Task: estimate the optB88-vdW result for the (010) surface of Si2GeC [Cm] (3.4 Å film) (remark: doubtful: it includes the strain energy of another functional's geometry).
Answer: surface energy 0.61 J/m²

Q: What does DFT-PBEsol give for a (111)-oriented ScMg3 surface [Pm-3m, no. 221] (10.3-Å-thick slab)?
A: The surface energy is 0.94 J/m².

Q: What does PW91 give for a (110)-oriented InYN2 surface [P4/mmm, no. 123] (9.6-Å-thick slab) (remark: doubtful: it includes the strain energy of another functional's geometry)?
A: The surface energy is 0.79 J/m².

Q: What does WC give for the (100) surface of LaMnRuSi2 [I-4m2] (6.1 Å film) (remark: doubtful: it includes the strain energy of another functional's geometry)?
A: The surface energy is 2.08 J/m².